* tetragonal iron cobalt sulfide (FeCo2S4) in I41/amd, No. 141, neutral cobalt vacancy (V_Co), 28-atom supercell, referenced to the pure elements: PET-OMat-S (machine-learned potential) formation energy 1.76 eV
* monoclinic SnGe7Si4 in Pm, No. 6, neutral interstitial hydrogen atom (H_i), 24-atom supercell, referenced to the pure elements: r2SCAN-L (remark: doubtful: it includes the strain energy of another functional's geometry) formation energy 1.46 eV
* InGaSb2 in C222, neutral Ga vacancy (site 1 of 2), 36-atom cell, from the pure elements: r2SCAN meta-GGA formation energy 0.39 eV
* orthorhombic tantalum niobium molybdenum silicide (TaNb2Mo2Si10) in Fmmm, No. 69, neutral tantalum-on-niobium antisite (Ta_Nb), 45-atom supercell, referenced to the pure elements: r2SCAN meta-GGA formation energy 0.15 eV
* orthorhombic intermetallic NbWRuCo5 in Pmm2, No. 25, neutral cobalt vacancy (V_Co) (site 2 of 5), 32-atom supercell, referenced to the pure elements: SOGGA11 (remark: doubtful: it includes the strain energy of another functional's geometry) formation energy 1.56 eV
* tetragonal intermetallic Pd3AgCu2 in P4/mmm, No. 123, neutral silver vacancy (V_Ag), 24-atom supercell, referenced to the pure elements: PET-OMat-S (machine-learned potential) formation energy 1.50 eV
* tetragonal Zn4S2SeTe in P-4m2, No. 115, neutral selenium vacancy (V_Se), 32-atom supercell, referenced to the pure elements: DFT (PBEsol) formation energy 3.60 eV
* trigonal intermetallic BaMgZn2Ga2 in P-3m1, No. 164, neutral gallium vacancy (V_Ga), 24-atom supercell, referenced to the pure elements: DFT (PBEsol) (remark: doubtful) formation energy 1.17 eV
* Y3Pd2In3 in P31m, neutral Y vacancy, 24-atom cell, from the pure elements: HSE06 hybrid DFT (remark: doubtful: it includes the strain energy of another functional's geometry) formation energy 3.12 eV
* trigonal SbTeCl in P3m1, No. 156, neutral tellurium-on-chlorine antisite (Te_Cl), 27-atom supercell, referenced to the pure elements: r2SCAN+D4 (remark: doubtful: it includes the strain energy of another functional's geometry) formation energy 1.71 eV
* CuZn2GaSe4 in R3m, neutral Ga vacancy, 32-atom cell, from the pure elements: DFT-LDA (remark: doubtful: it includes the strain energy of another functional's geometry) formation energy 0.16 eV
* trigonal strontium copper tin antimonide (SrCu2SnSb2) in P-3m1, No. 164, neutral tin-on-strontium antisite (Sn_Sr), 24-atom supercell, referenced to the pure elements: DFT (PBEsol) formation energy 2.57 eV
* cubic intermetallic NbRhCo4 in F-43m, No. 216, neutral interstitial nitrogen atom (N_i), 24-atom supercell, referenced to the pure elements: PET-OMat-S (machine-learned potential) formation energy 0.87 eV
* rhombohedral indium gallium tungsten oxide (In3Ga3WO12) in R3, No. 146, neutral gallium vacancy (V_Ga), 38-atom supercell, referenced to the pure elements: DFT (PBEsol) formation energy 8.81 eV
* CeNiSb2 in P4/nmm, neutral Ni vacancy, 32-atom cell, from the pure elements: HSE06 hybrid DFT (remark: doubtful: it includes the strain energy of another functional's geometry) formation energy 0.35 eV
* cubic intermetallic TiIrAl3 in Pm-3m, No. 221, neutral interstitial boron atom (B_i), 30-atom supercell, referenced to the pure elements: DFT-LDA (remark: doubtful: it includes the strain energy of another functional's geometry) formation energy 2.68 eV
* hexagonal tantalum molybdenum nitride (Ta5MoN6) in P-6, No. 174, neutral molybdenum-on-tantalum antisite (Mo_Ta) (site 3 of 4), 36-atom supercell, referenced to the pure elements: SCAN+rVV10 (remark: doubtful: it includes the strain energy of another functional's geometry) formation energy 2.34 eV
* WMoSe3Te in P-6m2, neutral Se-on-W antisite, 48-atom cell, from the pure elements: HSE06 hybrid DFT (remark: doubtful: it includes the strain energy of another functional's geometry) formation energy 5.10 eV
* ScCu4Al in F-43m, neutral N interstitial, 24-atom cell, from the pure elements: DFT (PBEsol) formation energy 0.25 eV
* hexagonal intermetallic BaPt4In6 in P-6m2, No. 187, neutral indium-on-platinum antisite (In_Pt) (8-fold site), 33-atom supercell, referenced to the pure elements: PET-MAD-S 1.6 (machine-learned potential) formation energy 1.12 eV
* La4GeAsS2 in P2/m, neutral As-on-S antisite (site 1 of 2), 32-atom cell, from the pure elements: HSE06 hybrid DFT (remark: doubtful: it includes the strain energy of another functional's geometry) formation energy 1.26 eV
* In3Ga2N5 in Cm, neutral In vacancy (site 1 of 3), 30-atom cell, from the pure elements: GAM (remark: doubtful: it includes the strain energy of another functional's geometry) formation energy 5.05 eV
* trigonal TaMoS3Se in P-3m1, No. 164, neutral molybdenum vacancy (V_Mo), 36-atom supercell, referenced to the pure elements: optB88-vdW (remark: doubtful: it includes the strain energy of another functional's geometry) formation energy 5.80 eV
* monoclinic Pb4SeTe3 in Pm, No. 6, neutral selenium-on-tellurium antisite (Se_Te) (site 1 of 3), 32-atom supercell, referenced to the pure elements: DFT (PBEsol) formation energy -0.16 eV
* Ta5W5Mo2 in C2/m, neutral Ta vacancy (next to 2 Mo, 6 Ta and 6 W), 36-atom cell, from the pure elements: PET-OMAD-S (machine-learned potential) formation energy 4.09 eV
* monoclinic Hf5S5Se3Te2 in Cm, No. 8, neutral sulfur vacancy (V_S) (site 3 of 5), 30-atom supercell, referenced to the pure elements: HSE06+D3(BJ) (remark: doubtful: it includes the strain energy of another functional's geometry) formation energy 5.15 eV
* RhPt4Al5 in P4/m, neutral Al vacancy (8-fold site), 30-atom cell, from the pure elements: r2SCAN+SOC (remark: doubtful: it includes the strain energy of another functional's geometry) formation energy 1.36 eV
* tetragonal scandium oxide (Sc4O5) in I4/m, No. 87, neutral interstitial hydrogen atom (H_i), Sc-rich limit, 36-atom supercell: SOGGA11 (remark: doubtful: it includes the strain energy of another functional's geometry) formation energy 1.41 eV
* Ba5Sr4Ca4 in P-1, neutral Ba interstitial, 26-atom cell, from the pure elements: vdW-DF2 (remark: doubtful: it includes the strain energy of another functional's geometry) formation energy 0.57 eV
* monoclinic Ga3BN2As2 in Cm, No. 8, neutral gallium vacancy (V_Ga) (site 3 of 3), 32-atom supercell, referenced to the pure elements: OFR2 (remark: doubtful: it includes the strain energy of another functional's geometry) formation energy 1.05 eV
* MgSc3Fe8 in R3m, neutral Fe vacancy (site 2 of 4), 36-atom cell, from the pure elements: DFT (PBEsol) formation energy 2.62 eV
* InGa2Al5N8 in Pmm2, neutral N vacancy (site 3 of 6), 32-atom cell, from the pure elements: DFT-LDA (remark: doubtful: it includes the strain energy of another functional's geometry) formation energy 4.37 eV